Relaxed structures from a DFT study of an O vacancy holding one H in amorphous In-Ga-Zn oxide (In:Ga:Zn = 3:1:1)

They can include metastable forms and reference structures, such as a clean host or a free molecule. Learned potentials proposed many of the starting structures, and made any amorphous part.

A periodic cell (Ga14HIn42O97Zn14, charge -1), relaxed in r2SCAN:
168
Lattice="12.9995 0 0 0 12.9995 0 0 0 12.9995" pbc="T T T"
Ga 8.11 11.042 0.004
O 2.446 2.451 0.143
O 5.069 5.661 0.104
O 12.519 2.357 0.152
In 0.866 4.048 0.368
In 1.76 11.336 0.398
In 9.13 4.589 0.55
O 8.202 6.606 0.511
O 8.976 12.46 0.64
O 9.767 2.587 0.712
O 8.766 9.445 0.705
In 12.778 8.887 0.816
Zn 3.864 1.258 0.895
In 5.686 3.907 1.034
O 3.635 10.429 1.08
O 11.394 10.782 1.083
Ga 5.261 11.316 1.131
Zn 7.032 8.616 1.208
O 2.497 4.872 1.345
O 0.286 6.92 1.408
O 10.979 7.909 1.564
O 1.019 0.048 1.708
Zn 4.842 6.7 1.808
O 3.146 7.754 1.773
O 4.908 12.949 1.795
In 11.455 2.423 1.92
O 7.493 4.266 1.987
O 0.921 10.221 2.004
O 12.525 4.399 2.062
Ga 1.88 6.423 2.094
O 6.547 10.397 2.069
Ga 11.628 6.194 2.226
Ga 9.096 0.026 2.346
O 4.57 2.573 2.259
O 9.963 5.31 2.38
In 10.061 9.672 2.429
O 10.885 0.486 2.592
In 12.378 11.915 2.59
O 6.414 7.511 2.708
In 8.261 6.439 2.872
In 2.816 9.632 2.937
O 7.795 1.185 2.956
O 4.813 5.187 3.032
In 3.13 3.91 3.191
O 9.079 11.422 3.443
In 5.624 1.032 3.466
In 8.052 3.204 3.616
In 1.852 0.509 3.656
O 9.159 8.221 3.676
O 1.536 2.63 3.76
O 1.626 5.62 3.775
O 11.237 2.942 3.92
O 11.671 10.315 3.925
In 7.159 10.814 4.037
O 2.438 11.466 4.039
O 11.808 6.577 4.061
In 0.025 4.07 4.175
O 1.552 8.747 4.433
O 4.355 9.464 4.44
Zn 5.925 8.201 4.475
O 0.098 12.702 4.537
O 3.733 0.877 4.579
O 7.679 5.249 4.596
O 5.889 12.28 4.603
O 6.202 2.816 4.692
In 5.553 5.035 4.994
In 0.583 6.985 5.047
Zn 10.399 11.314 5.06
In 10.608 7.988 5.222
Ga 10.54 1.938 5.267
In 0.69 10.524 5.252
O 8.858 2.634 5.438
O 3.608 4.1 5.397
In 4.041 11.662 5.41
O 6.999 9.421 5.488
O 10.294 0.145 5.837
O 5.138 6.979 5.818
In 3.356 8.415 6.008
In 3.335 2.154 6.191
O 0.086 4.851 6.154
Zn 8.765 5.058 6.241
O 9.891 9.811 6.194
Ga 6.994 2.381 6.331
O 11.914 2.239 6.467
O 2.045 6.93 6.511
O 9.397 6.919 6.537
O 12.371 8.105 6.45
O 2.497 10.301 6.539
In 12.777 0.307 6.609
O 1.886 0.677 6.679
Zn 8.235 8.741 6.757
O 12.441 11.238 6.803
O 7.382 0.708 7.016
In 2.671 5.064 7.116
O 5.182 2.169 7.231
Ga 9.134 0.28 7.294
Ga 11.923 3.939 7.294
O 7.324 3.971 7.271
O 4.548 11.908 7.433
O 10.138 4.35 7.487
O 2.363 3.13 7.967
O 4.603 5.27 7.959
In 10.935 10.412 8.017
In 5.569 7.074 8.133
In 0.075 7.187 8.173
O 7.46 7.683 8.201
O 3.904 8.408 8.244
In 5.636 0.431 8.345
O 9.399 11.834 8.375
Zn 5.558 3.753 8.483
In 3.252 10.532 8.463
In 1.958 1.079 8.737
O 9.586 1.497 8.653
In 9.461 6.849 8.691
O 12.76 0.622 8.757
O 1.603 5.861 8.818
O 9.675 8.991 8.833
In 8.743 3.429 8.926
O 12.466 3.665 9.037
O 11.467 6.503 9.305
O 1.08 8.675 9.255
O 1.978 11.984 9.369
Zn 11.476 1.87 9.459
Zn 2.616 7.483 9.535
O 4.007 0.95 9.729
O 6.717 2.769 9.651
O 6.787 12.543 9.82
In 1.458 4.066 9.873
O 8.693 5.28 9.851
O 11.849 10.692 9.95
Zn 0.136 12.071 9.917
Ga 8.523 9.359 10.192
O 6.708 9.551 10.22
In 8.871 12.841 10.166
O 4.251 10.781 10.341
O 5.646 6.593 10.497
O 1.561 1.993 10.61
O 3.58 4.231 10.605
O 10.409 3.031 10.718
In 11.446 4.902 10.702
Zn 0.019 9.185 10.725
Ga 5.997 11.163 10.685
Zn 3.298 12.364 10.777
O 8.752 7.729 11.005
O 10.709 0.265 11.27
In 3.615 2.315 11.307
O 2.797 6.872 11.344
Zn 5.536 8.452 11.332
O 9.004 10.886 11.276
In 7.482 6.074 11.428
Ga 6.902 2.523 11.454
O 0.385 4.761 11.518
Ga 4.205 5.729 11.46
O 8.251 1.324 11.553
O 11.576 8.98 12.029
In 11.151 11.259 12.01
O 0.216 12.132 12
Ga 9.983 1.795 12.075
O 7.415 4.12 12.263
O 1.335 9.46 12.345
O 10.597 5.656 12.44
In 0.947 1.033 12.549
O 5.363 2.316 12.494
In 3.27 8.634 12.521
O 6.307 11.312 12.535
O 2.922 12.913 12.53
In 9.957 7.693 12.709
H 6.36 8.296 12.788

A periodic cell (Ga14HIn42O97Zn14, charge -1), relaxed in HSE06:
168
Lattice="12.9995 0 0 0 12.9995 0 0 0 12.9995" pbc="T T T"
Ga 8.116 11.04 0.006
O 2.469 2.448 0.112
O 5.033 5.64 0.113
O 12.571 2.338 0.195
In 0.867 4.037 0.369
In 1.752 11.334 0.423
O 8.226 6.586 0.516
In 9.136 4.596 0.557
O 8.933 12.473 0.649
O 9.802 2.61 0.684
O 8.758 9.454 0.732
In 12.774 8.889 0.822
Zn 3.895 1.27 0.863
In 5.698 3.905 1.009
O 3.607 10.455 1.136
O 11.386 10.796 1.079
Ga 5.242 11.316 1.137
Zn 7.016 8.641 1.233
O 2.468 4.86 1.36
O 0.277 6.93 1.415
O 10.979 7.915 1.558
O 1.02 0.032 1.731
Zn 4.831 6.698 1.809
O 3.128 7.748 1.808
O 4.938 12.967 1.768
In 11.455 2.419 1.916
O 7.492 4.242 1.971
O 0.905 10.212 2.009
O 12.518 4.404 2.06
Ga 1.863 6.417 2.1
O 6.5 10.385 2.091
O 4.586 2.588 2.242
Ga 11.629 6.204 2.243
Ga 9.086 0.021 2.35
O 9.963 5.317 2.385
In 10.071 9.667 2.438
O 10.874 0.485 2.576
In 12.365 11.925 2.588
O 6.419 7.496 2.714
In 8.27 6.445 2.872
O 7.784 1.179 2.957
O 4.797 5.194 3.045
In 2.785 9.618 2.956
In 3.144 3.91 3.186
O 9.064 11.414 3.438
In 5.612 1.033 3.451
In 8.012 3.193 3.606
In 1.847 0.508 3.662
O 1.567 2.63 3.749
O 9.19 8.204 3.68
O 1.609 5.617 3.776
O 11.301 2.891 3.919
O 11.66 10.352 3.905
In 7.15 10.838 4.022
O 11.815 6.618 4.06
O 2.433 11.465 4.052
In 0.053 4.054 4.151
Zn 5.908 8.207 4.478
O 1.514 8.765 4.47
O 4.323 9.451 4.457
O 3.724 0.88 4.572
O 7.666 5.24 4.576
O 5.868 12.281 4.577
O 0.108 12.705 4.55
O 6.192 2.799 4.687
In 5.553 5.057 4.978
In 0.583 6.969 5.069
Zn 10.388 11.3 5.066
In 10.601 7.952 5.25
Ga 10.54 1.921 5.253
In 0.702 10.556 5.255
O 8.863 2.631 5.395
O 3.635 4.098 5.409
O 7.011 9.436 5.447
In 4.043 11.658 5.394
O 10.26 0.137 5.825
O 5.156 6.977 5.834
In 3.343 8.422 6.025
O 0.046 4.822 6.113
In 3.351 2.157 6.186
Zn 8.761 5.043 6.227
O 9.916 9.788 6.211
Ga 6.996 2.365 6.313
O 11.882 2.197 6.491
O 2.095 6.891 6.466
O 12.352 8.017 6.482
O 2.511 10.315 6.549
In 12.795 0.304 6.618
O 9.369 6.907 6.554
O 1.888 0.711 6.688
Zn 8.223 8.757 6.74
O 12.436 11.239 6.8
O 7.386 0.707 7.016
In 2.727 5.068 7.135
O 5.187 2.156 7.228
O 7.33 3.948 7.248
Ga 9.136 0.284 7.299
Ga 11.916 3.918 7.271
O 4.569 11.931 7.401
O 10.133 4.317 7.466
O 2.387 3.143 7.964
O 4.627 5.299 8.002
In 10.933 10.422 8.033
In 0.019 7.143 8.213
In 5.568 7.106 8.15
O 7.445 7.735 8.205
O 3.898 8.427 8.241
In 5.646 0.432 8.347
Zn 5.589 3.758 8.448
In 3.299 10.577 8.444
O 9.411 11.845 8.382
In 1.967 1.094 8.735
O 9.575 1.499 8.658
In 9.43 6.868 8.698
O 12.776 0.624 8.755
O 1.584 5.852 8.788
In 8.745 3.436 8.905
O 9.693 8.995 8.862
O 12.47 3.668 9.015
O 11.417 6.463 9.317
O 1.014 8.626 9.263
O 1.993 11.997 9.35
Zn 11.476 1.881 9.423
Zn 2.585 7.493 9.52
O 6.736 2.784 9.643
O 4.016 0.969 9.726
O 8.633 5.291 9.804
O 6.798 12.538 9.814
In 1.451 4.07 9.86
Zn 0.153 12.08 9.921
O 11.858 10.705 9.957
Ga 8.532 9.355 10.213
In 8.875 12.841 10.17
O 6.722 9.55 10.266
O 4.277 10.837 10.299
O 5.657 6.601 10.524
O 1.572 1.998 10.598
O 3.549 4.257 10.613
O 10.417 3.033 10.706
In 11.451 4.886 10.712
Zn 0.012 9.189 10.746
Ga 6.013 11.164 10.693
Zn 3.296 12.386 10.773
O 8.765 7.724 11.017
O 10.691 0.257 11.283
In 3.62 2.348 11.281
O 2.794 6.892 11.328
O 9.012 10.888 11.286
Ga 6.912 2.542 11.44
In 7.494 6.076 11.425
Zn 5.563 8.454 11.408
O 8.248 1.334 11.54
O 0.38 4.728 11.515
Ga 4.197 5.752 11.457
O 11.568 8.986 12.048
In 11.163 11.264 12.012
O 0.222 12.144 12.008
Ga 9.973 1.801 12.055
O 7.424 4.132 12.257
O 10.579 5.652 12.419
O 1.336 9.467 12.363
In 0.978 1.029 12.546
O 5.365 2.337 12.463
In 3.27 8.65 12.512
O 6.305 11.286 12.548
O 2.912 12.89 12.538
In 9.958 7.684 12.72
H 6.462 8.169 12.79
